Zn(OH)2 (P21) | rev-vdW-DF2, at 0 K, by one route | spontaneous polarisation 4.7 μC/cm²
Ba<sub>4</sub>GeTe<sub>2</sub> (Cc, no. 9) | HSE06 | theoretical band gap 0.86 eV